Calculated properties

1. amorphous InGaZnO4 of low density (4.75 g/cm³), O atom (bonded to 3 In and 1 Zn; 3.39 Å from the defect) at interstitial H (charge -1; as a hydroxyl; nearest metals Zn at 2.4 Å, In at 2.7 Å, In at 2.8 Å, Zn at 2.9 Å and In at 2.9 Å): r²SCAN (remark: such values missed their lab check; a learned potential made the glass; metals trap two of the electrons, and in HSE06 such forms are almost never as stable as charge +1; includes a lasting rearrangement of the glass) ¹⁷O quadrupolar coupling constant C_Q -2.61 MHz, asymmetry parameter η of the electric field gradient tensor 0.82
2. loss of Cl⁻ from VCl2 on gas-phase electron attachment to leave neutral VCl: CCSD(T)//ωB97X-D3(BJ) (remark: not checked against measurements) thermochemical threshold Eth(0 K) 1.46 eV
3. pristine Co(0001), surface Co atom (bonded to 9 Co, and to S of the adsorbate; 0.1 Å above the adsorbate-free surface's top heavy atom; one of 3 alike) beside reacted EtSH (split into C2H5S (on Co) and H (on Co)), coverage 1.19 per nm²: r²SCAN ΔSCF on r²SCAN+rVV10 geometries (remark: its lab check passed, but had no case like this; other products may be lower; about the mean of a spin-split line) Co 2p3/2 core-level shift with respect to the substrate line -0.09 eV, Co 2p3/2 XPS shift due to initial-state effects, measured from the substrate's own peak -0.15 eV, final-state (screening) contribution to the Co 2p3/2 binding energy shift from the substrate line 0.06 eV
4. amorphous In-Zn oxide (In:Zn = 1:2), Zn atom (bonded to 4 O; 4.00 Å from the defect) at an O vacancy (charge +2; the missing O was bonded to 3 In and 1 Zn; nearest metals In at 2.3 Å, Zn at 2.5 Å, In at 2.7 Å, In at 3.2 Å and In at 3.3 Å): LAK on r²SCAN geometries (remark: such values missed their lab check; a learned potential made the glass; the sign means little, as η is near 1) ⁶⁷Zn quadrupole coupling C_Q (eQV_zz/h) 18.1 MHz
5. α-cristobalite SiO2(101) surface with 4.9 single silanol groups per nm², O atom (in a molecule with no bond to the surface; bonded to C; accepting 2 H bonds from O) of intact adsorbed EtCOOH, coverage 0.61 per nm²: PBEsol ΔSCF on r²SCAN+rVV10 geometries (remark: its lab check passed, but had no case like this) O 1s core ionization energy (relative to the vacuum level of the surface with no adsorbate, calibrated using one experimental peak) 538.03 eV, O 1s core-level shift with respect to the substrate line 0.09 eV
6. reaction Ru(Me-amd)2* → Ru(Me-amd)* + Me-amd* on Ru(10-11), Me-amd: N,N'-dimethylacetamidinate: rev-vdW-DF2 (remark: this method missed its lab check; a much lower path may exist; DFT didn't follow the whole path) reaction barrier measured from the adsorbed reactant 1.67 eV
7. Si-O bond breaking by OH⁻(aq) in a cluster model of hydrogen silsesquioxane (SiH3-OSiH3), 3 further explicit waters, etchant at 1 mol/L, associative path: ωB97M-V/SMD//B3LYP-D4 (remark: this method missed its lab check) Gibbs free energy of association of the separated reactants into the reactant complex at 25 °C 37.3 kJ/mol, Gibbs free energy of the intermediate (adduct) relative to the separated reactants at 25 °C 4.8 kJ/mol, ΔG_TS2 relative to the free reactants (Si-O breaking, T = 25 °C) 21.6 kJ/mol, relative Gibbs energy of the post-reaction complex (25 °C, separated reactants as zero) -6.1 kJ/mol
8. AlH2(acac) adsorbed on Al-terminated θ-CuAl2(001), acac: acetylacetonate: optB88-vdW//rev-vdW-DF2 (remark: the same calculation in rev-vdW-DF2 missed its lab check on binding energies; the surface itself rearranges) ΔG_ads (harmonic approximation, 200 °C, 10 Pa) -0.88 eV, ΔG_ads (harmonic approximation, 300 °C, 10 Pa) -0.56 eV, ΔG_ads (harmonic approximation, 400 °C, 10 Pa) -0.24 eV
9. amorphous Si3N4 surface with 4.3 NH2 nm⁻² and 4.3 NH nm⁻², reaction N-H* + AlMe3 → N-AlMe2* + CH4 (AlMe3 = trimethylaluminium), 1.16 nm² cell: r²SCAN+rVV10 (remark: not checked against measurements; its edge-sharing tetrahedra may be unusually reactive; one patch of a glass that a learned potential made; the slab has a lower form) ΔE, separated reactants → adsorbed products -1.63 eV, net reaction energy with reactants and products at infinite separation -1.44 eV, net reaction energy with reactants and products at infinite separation and the surface annealed -2.32 eV, energy required to desorb the gaseous product 0.19 eV
10. amorphous In-Ga-Zn-O (In:Ga:Zn = 4:2:3), O atom (bonded to 1 In and 3 Zn at 1.92 to 2.16 Å), defect-free, quenched sample 6: r²SCAN (remark: such values missed their lab check; a learned potential made the glass; the sign means little, as η is near 1) ¹⁷O quadrupolar coupling constant C_Q -1.84 MHz, asymmetry parameter η of the electric field gradient tensor 0.96
11. gas-phase dissociative ionization e⁻ + AlMe(NiPr2) → Al(NiPr2) + CH3⁺ + 2 e⁻: ωB97M-V//ωB97X-D3(BJ) (remark: not checked against measurements) thermochemical threshold Eth(0 K) 11.25 eV
12. amorphous In-Ga-Zn oxide (In:Ga:Zn = 1:3:6), O atom (neighbours Ga at 1.94 Å (which has 5 O), Zn at 1.95 Å (3 O), Zn at 2.05 Å (5 O), In at 2.23 Å (6 O); 3.09 Å from the defect) at an O vacancy (charge +1; the missing O was bonded to 1 Ga and 3 Zn; nearest metals Zn at 1.8 Å, Zn at 2.1 Å, Zn at 2.3 Å, Ga at 2.7 Å and Zn at 2.9 Å): HSE06 on r²SCAN geometries (remark: not checked against measurements; a learned potential made the glass; this form is never the stable one in HSE06) ¹⁷O Fermi contact term -37.6 MHz, smallest-magnitude ¹⁷O A-tensor principal component -29.3 MHz, intermediate-magnitude principal value of the ¹⁷O hyperfine tensor -29.6 MHz, principal ¹⁷O HFCC (largest in magnitude) -54.0 MHz